First-principles data

Compound, Space group, Functional, Remark, Alloy formation enthalpy from the R3m parent compounds Mg2Hf2Pt3 and Cd2Hf2Pt3 [meV/atom]
MgCdHf2Pt3, Pm, r2SCAN+SOC, doubtful: it includes the strain energy of another functional's geometry, -2.534